Computed values

tetragonal Cu2PdY3 (#123)
functional: LDA (VWN)
electronic density of states near the Fermi level (within about 0.2 eV): 0.757 states/eV per atom

cubic PdCuTi6 (#200)
functional: DFT-PBEsol
electronic density of states near the Fermi level (within about 0.2 eV): 1.297 states/eV per atom
VRH shear modulus G: 48.21 GPa
Hill-averaged Young's modulus: 129.8 GPa
elastic stiffness coefficient c11: 229.6 GPa
elastic stiffness coefficient c12: 95.89 GPa
elastic stiffness coefficient c44: 38.66 GPa

cubic Cu3Li (#221), +1.2% shear strain between [110] and [001]
functional: vdW-DF2
electronic density of states near the Fermi level (within about 0.2 eV): 0.361 states/eV per atom
strain-induced change in total energy: 0.263 meV per atom
σ_shear: 0.500 GPa

orthorhombic NiV5 (#65)
functional: v2-sregTM
electronic density of states near the Fermi level (within about 0.2 eV): 1.140 states/eV per atom

tetragonal InNi2Pd (#123)
functional: DFT (r2SCAN)
electronic density of states near the Fermi level (within about 0.2 eV): 0.720 states/eV per atom
mean Fermi velocity ⟨vF⟩: 3.082 10⁵ m/s
spin polarization near the Fermi level: -66.93 %
maximum atom-resolved spin moment: 0.445 Bohr magnetons

ZrTi2AgN (P4/mmm), +1% uniaxial strain along [110]
functional: hybrid DFT (HSE06)
electronic density of states near the Fermi level (within about 0.2 eV): 0.456 states/eV per atom
strain-induced change in total energy: 1.141 meV per atom
uniaxial stress (tension positive): 2.582 GPa

hexagonal ZrHfGeN (#187)
functional: r²SCAN-L
electronic density of states near the Fermi level (within about 0.2 eV): 0.391 states/eV per atom

monoclinic AlMoOCl4 (#12)
functional: r²SCAN+rVV10
electronic density of states near the Fermi level (within about 0.2 eV): 0.291 states/eV per atom
spin polarization near the Fermi level: -57.36 %

tetragonal Cu2PtMn (#139)
functional: HISS
electronic density of states near the Fermi level (within about 0.2 eV): 0.246 states/eV per atom
spin polarization near the Fermi level: -22.97 %
maximum atom-resolved spin moment: 4.472 Bohr magnetons

triclinic MoMnTa8 (#2), at 7.5 GPa
functional: optB88-vdW
electronic density of states near the Fermi level (within about 0.2 eV): 0.894 states/eV per atom

tetragonal ZnAu2Ti (#123)
functional: hybrid DFT (HSE06)
electronic density of states near the Fermi level (within about 0.2 eV): 0.606 states/eV per atom
mean Fermi velocity ⟨vF⟩: 5.715 10⁵ m/s

Mg2ZrN2 (P-3m1), -3% uniaxial strain along [0001], other dimensions held
functional: DFT-PBEsol
electronic density of states near the Fermi level (within about 0.2 eV): 0.247 states/eV per atom
strain-induced change in total energy: 8.486 meV per atom
uniaxial stress (tension positive): -6.897 GPa

tetragonal GaMoTi2 (#123), on the lattice of Ti2MoAl
functional: DFT (LDA)
electronic density of states near the Fermi level (within about 0.2 eV): 0.672 states/eV per atom
mean Fermi velocity ⟨vF⟩: 3.545 10⁵ m/s

trigonal NbTa5C3 (#156)
functional: AM05
electronic density of states near the Fermi level (within about 0.2 eV): 0.247 states/eV per atom

trigonal NbTaSi3C5 (#156), at 3 GPa
functional: DFT-PBEsol
remark: doubtful: the average over energy may be far from the value at the Fermi level itself, and can even change the other way
electronic density of states near the Fermi level (within about 0.2 eV): 0.354 states/eV per atom

La2Co2O3S2 (I4/mmm)
functional: r²SCAN+rVV10
remark: not the ground state
electronic density of states near the Fermi level (within about 0.2 eV): 0.214 states/eV per atom
spin polarization near the Fermi level: -98.49 %
maximum atom-resolved spin moment: 2.500 Bohr magnetons

orthorhombic SnHgSe (#67), at 6 GPa
functional: DFT (r2SCAN)
electronic density of states near the Fermi level (within about 0.2 eV): 0.129 states/eV per atom

tetragonal Cu4Ni (#87), +2.4% biaxial strain in the (001) plane, other dimensions held
functional: HSE03
electronic density of states near the Fermi level (within about 0.2 eV): 0.318 states/eV per atom
strain-induced change in total energy: 11.69 meV per atom
avg. in-plane stress (+ = tension): 6.357 GPa

tetragonal ZnCdOS (#129)
functional: PBEsol+SOC
electronic density of states near the Fermi level (within about 0.2 eV): 0.219 states/eV per atom

monoclinic Pt3Ti2 (#12)
functional: SOGGA
electronic density of states near the Fermi level (within about 0.2 eV): 0.817 states/eV per atom

cubic InNiAu (#216), on the lattice of AuAgIn
functional: DFT-PBEsol
electronic density of states near the Fermi level (within about 0.2 eV): 0.796 states/eV per atom
mean Fermi velocity ⟨vF⟩: 5.360 10⁵ m/s
maximum atom-resolved spin moment: 0.000 Bohr magnetons

trigonal NbTaHfC3 (#156), -1.2% biaxial strain in the (11-20) plane
functional: TPSS
electronic density of states near the Fermi level (within about 0.2 eV): 0.278 states/eV per atom

monoclinic InSb3P2As2 (#8), on the lattice of InGa3P2As2
functional: PBEsol+D3(BJ)
electronic density of states near the Fermi level (within about 0.2 eV): 0.387 states/eV per atom

tetragonal Fe3MoSi2 (#123), +1.6% uniaxial strain along [001], other dimensions held
functional: DFT (r2SCAN)
electronic density of states near the Fermi level (within about 0.2 eV): 0.485 states/eV per atom
strain-induced change in total energy: 4.054 meV per atom
uniaxial stress (tension positive): 6.980 GPa

ZnCo2In (P4/mmm)
functional: HSEsol
electronic density of states near the Fermi level (within about 0.2 eV): 0.284 states/eV per atom
mean Fermi velocity ⟨vF⟩: 7.128 10⁵ m/s
VRH shear modulus G: 98.63 GPa
Hill-averaged Young's modulus: 249.7 GPa
Voigt-Reuss-Hill Poisson ratio ν_VRH: 0.266
longitudinal wave velocity of the polycrystalline aggregate: 5.631 km s⁻¹

hexagonal ZnLu2C (#194)
functional: hybrid DFT (HSE06)
remark: doubtful: it relaxed to a cell whose proportions differ from the given one's by over 8%
electronic density of states near the Fermi level (within about 0.2 eV): 0.600 states/eV per atom

tetragonal AlZnNi (#131), on the lattice of NiZnGa
functional: SCAN
electronic density of states near the Fermi level (within about 0.2 eV): 0.351 states/eV per atom
maximum atom-resolved spin moment: 0.000 Bohr magnetons

Hf4Mn (I4/m)
functional: DFT-PBEsol
electronic density of states near the Fermi level (within about 0.2 eV): 0.950 states/eV per atom

tetragonal AgRu2Mg3 (#123)
functional: DFT (r2SCAN)
electronic density of states near the Fermi level (within about 0.2 eV): 0.396 states/eV per atom
spin polarization near the Fermi level: -9.97 %
maximum atom-resolved spin moment: 0.979 Bohr magnetons
Drude ħω_p (rms average over x, y and z): 4.775 eV
Drude plasma frequency for light polarized in the basal plane: 4.630 eV
free-carrier plasma energy in the c direction: 5.054 eV

cubic Zn4Zr3Hf (#229)
functional: SCAN
electronic density of states near the Fermi level (within about 0.2 eV): 0.243 states/eV per atom

tetragonal InGe2Sb (#122)
functional: DFT (LDA)
electronic density of states near the Fermi level (within about 0.2 eV): 0.041 states/eV per atom

monoclinic Mo5Sc (#12), +1.5% biaxial strain in the (001) plane
functional: vdW-DF3-opt2
electronic density of states near the Fermi level (within about 0.2 eV): 0.695 states/eV per atom